scandium hafnium zirconium nitride Sc2Hf5ZrN8 [I4/mmm]; rev-vdW-DF2; mean density of states in a window of roughly ±0.4 eV centred on EF: 0.288 states/eV per atom
GeS [Amm2]; HSE06 hybrid DFT; mean density of states in a window of roughly ±0.4 eV centred on EF: 0.039 states/eV per atom